DFT results

formula  symmetry  case  theory  remark  result
UFe2B6 (uranium iron boride)  Immm  -  PBEsol  -  mean density of states in a window of roughly ±0.4 eV centred on EF 0.748 states/eV per atom; spin polarization around the Fermi energy 18.60 %; maximum site-projected spin moment 0.743 Bohr magnetons
intermetallic CrRh3  P-6m2  substitutional Ni impurity at the Rh site (next to 3 Cr and 9 Rh), 1 in 27  PBEsol  -  mean density of states in a window of roughly ±0.4 eV centred on EF 1.119 states/eV per atom
RuWO5 (ruthenium tungsten oxide)  Pmma  neutral O vacancy (next to 2 Ru and 1 W), 28-atom cell  r2SCAN  -  mean density of states in a window of roughly ±0.4 eV centred on EF 0.201 states/eV per atom
MnFeSi2 (manganese iron silicide)  P4/mmm  neutral antisite Si on the Fe sublattice, 32-atom cell  HSE12  doubtful: a missing or small moment may come from starting with too little spin, or none  mean density of states in a window of roughly ±0.4 eV centred on EF 0.164 states/eV per atom
HfTaB4 (hafnium tantalum boride)  P6/mmm  substitutional vanadium impurity at the Hf site, 1 in 4  BEEF-vdW  -  mean density of states in a window of roughly ±0.4 eV centred on EF 0.300 states/eV per atom; spin polarization around the Fermi energy 4.65 %; cell spin magnetic moment 0.719 Bohr magnetons; maximum site-projected spin moment 0.576 Bohr magnetons
intermetallic Sc6ZnBi2  P-62m  -  mBEEF  -  mean density of states in a window of roughly ±0.4 eV centred on EF 1.160 states/eV per atom
Sr2CaZn3Sn4  C222  La substituting for Sr, 1 in 6  PBEsol  -  mean density of states in a window of roughly ±0.4 eV centred on EF 0.291 states/eV per atom
CuCr5Se8 (copper chromium selenide)  I-4m2  substitutional Zn impurity at the Cr site (4-fold site), 1 in 10  PBEsol  -  mean density of states in a window of roughly ±0.4 eV centred on EF 0.284 states/eV per atom; spin polarization around the Fermi energy 85.53 %; cell spin magnetic moment 26 Bohr magnetons; maximum site-projected spin moment 3.114 Bohr magnetons